First-principles data

LAK run on ordered ZnS0.5Te0.5 (P-4m2) finished: electron effective mass = 0.21 m_e
DFT-PBEsol run on HfSn3S8 (R-3m) finished: electron effective mass = 0.41 m_e
DFT-r2SCAN run on Al3PAs2 (Imm2) (remark: doubtful) finished: electron effective mass = 0.32 m_e
SCAN run on KNbO3 (P4mm) (remark: doubtful) finished: electron effective mass = 0.45 m_e
DFT-r2SCAN run on ordered Ge0.5Si0.5O2 (P21) finished: electron effective mass = 0.56 m_e
rSCAN run on SnGeSi4 (I-4m2), 1 + 1 superlattice finished: electron effective mass = 0.28 m_e
DFT-PBEsol run on HgMgSe2 (P63mc) (remark: doubtful: the gap is so narrow that the bands may be inverted) finished: electron effective mass = 0.04 m_e
DFT-r2SCAN run on orthorhombic calcium chloride (Pnnm) finished: electron effective mass = 0.91 m_e
DFT (LDA) run on rock-salt SrSe (Fm-3m) finished: electron effective mass = 0.38 m_e
DFT-PBEsol run on Ga2InN3 (P3m1) finished: electron effective mass = 0.07 m_e
DFT-r2SCAN run on ordered ZrGe0.5Si0.5O4 (I-4) (remark: doubtful) finished: electron effective mass = 2.08 m_e
RPBE run on SnHfGeSiO8 (I-4), 1 + 1 superlattice finished: electron effective mass = 0.38 m_e
DFT-PBE run on Zn4S2TeSe (P-4m2), 3 + 3 superlattice finished: electron effective mass = 0.14 m_e
DFT-PBEsol run on silver tantalate (AgTaO3) (R-3c) finished: electron effective mass = 0.46 m_e
DFT-PBEsol run on ordered Y2Al0.5Ga0.5N3 (P-3m1), 1 + 1 superlattice finished: electron effective mass = 0.30 m_e
DFT-PBEsol run on β-magnesium arsenide (P-3m1) (remark: doubtful) finished: electron effective mass = 0.32 m_e
LAK run on hexagonal cesium cadmium bromide finished: electron effective mass = 0.35 m_e
DFT-PBEsol run on lead(II) bromide (PbBr2) (P42/mnm) (remark: doubtful) finished: electron effective mass = 0.30 m_e
GLLB-SC run on 2H-tungsten diselenide finished: electron effective mass = 0.46 m_e
vdW-DF-C09 run on ordered Al0.5Ga0.5B2N3 (Pm), 1 + 1 superlattice finished: electron effective mass = 0.43 m_e
BLYP+D3 run on ordered Mg0.5Zn0.5Se (Pmc21), 1 + 1 superlattice finished: electron effective mass = 0.15 m_e
DFT-PBEsol run on ordered In0.25Al0.75P (Amm2) finished: electron effective mass = 0.33 m_e
DFT-PBEsol run on ordered Ta0.5Nb0.5O2F (Pmmm), 3 + 3 superlattice finished: electron effective mass = 0.57 m_e
DFT-PBEsol run on ordered Na0.5Li0.5AlS2 (P3m1), 1 + 1 superlattice (remark: doubtful: the gap is so narrow that the bands may be inverted) finished: electron effective mass = 0.27 m_e
TPSS run on CsCl-type CsI (Pm-3m) (remark: doubtful: the result may have an error that comes from the set-up or the analysis) finished: electron effective mass = 0.39 m_e; vs experiment: electron mass = 0.96 m_e (CsCl type, polaron mass)
DFT-PBE run on 2H-aluminum phosphide finished: electron effective mass = 0.33 m_e
DFT-PBEsol run on ordered Ba0.5Sr0.5O2 (P4/mmm), 1 + 1 superlattice finished: electron effective mass = 0.57 m_e
DFT (LDA) run on Zn3LiNaTe4 (P-43m), 1 + 1 superlattice finished: electron effective mass = 0.10 m_e
PBE+D3(BJ) run on ordered Rb0.5Li0.5Se (P63/mmc) finished: electron effective mass = 0.63 m_e
DFT-PBEsol run on bismuth scandate (BiScO3) (R3c) finished: electron effective mass = 0.73 m_e
DFT (LDA) run on BaSrTiSnO6 (P4/mmm), 2 + 2 superlattice finished: electron effective mass = 0.62 m_e
DFT-r2SCAN run on HgPbMg2Se4 (P3m1), 1 + 1 superlattice finished: electron effective mass = 0.16 m_e